DFT results

- wurtzite cadmium sulphide (space group P6_3mc), Ir_{Cd}, substitution level 1/18: AM05 (remark: doubtful: it includes the strain energy of another functional's geometry) substitutional energy 3.71 eV
- UCuSb2 (space group P4/nmm), (101) surface, 11.7-Å-thick slab: rVV10 E_vac − EF 4.55 eV
- Ba2IrAuGe (space group P4/nmm), (110) surface, 4.3 Å film: DFT-PBEsol theoretical electronic band gap 0.00 eV
- Zr6CoIn2 (space group P-62m), Sc_{Zr} (13-fold site), substitution level 1/18: DFT-r2SCAN lattice parameter along the a axis 8.102 angstrom, cell parameter along the c axis 3.410 angstrom, average distance from the dopant site to its 13 nearest neighbors 3.235 angstrom, atomic volume change ΔΩ/Ω0 0.174 %
- copper(II) tantalate (CuTa2O6) (space group P-1), (001) surface, 17.8-Å-thick slab: rMS-RPBEl (remark: not the ground state; doubtful: it includes the strain energy of another functional's geometry) surface formation energy 0.91 J m-2
- LuBi2O4At (space group P4/mmm), Mg_{Bi}, substitution level 1/8: r²SCAN+rVV10 (remark: doubtful: it includes the strain energy of another functional's geometry) substitutional energy -1.63 eV
- Zn3Ru2OsF18 (space group P3): DFT-PBEsol cell volume per atom 12.9 Å³/atom
- Ti3MoCo2Si3 (space group Amm2), (010) surface, 21.5-Å-thick slab: DFT-HSE06 theoretical electronic band gap 0.00 eV
- Ta3Mo4 (space group I4/mmm), (101) surface, 9.5-Å-thick slab: TASK electronic DOS in a window of about ±0.2 eV centered on the Fermi energy 0.889 states/eV per atom
- TiRh5Zn2 (space group I4/mmm), neutral V_{Rh} (next to 8 Rh and 4 Ti), 32-site supercell: DFT-HSE06 electronic DOS in a window of about ±0.4 eV centered on the Fermi energy 0.467 states/eV per atom
- Y4SbBi3 (space group P2/c), neutral V_{Sb}, 32-atom supercell, referenced to the pure elements: DFT-PBEsol ΔEf 3.35 eV
- Cd2SeTe (space group Pmn2_1), (100) surface, 6.7-Å-thick slab: DFT (LDA) IP 5.62 eV
- MgZn3Pt6Si2 (space group R3m): DFT-PBEsol cell volume per atom 15.4 Å³/atom
- Au12AgIn3 (space group Amm2), neutral Ag_{In} (site 1 of 2), 32-atom supercell, referenced to the pure elements: PET-OMat-S (machine-learned potential) ΔEf 0.34 eV
- Al8P5Bi2As (space group Pm): DFT-PBEsol G_VRH 36.02 GPa, Hill Young's modulus EH 92.07 GPa, ω_max(Γ) of the simulation cell 430.6 cm^-1, ΔH_mix relative to Al8P5As3 (Pm) and Al8P5Bi3 (Pm) 10.88 meV atom⁻¹, Poisson's ratio νH in the Hill approximation 0.278, longitudinal acoustic velocity (polycrystalline average) 5.493 km s⁻¹
- Ti8CoIr7Rh8 (space group P2): DFT-r2SCAN cell volume per atom 14.3 Å³/atom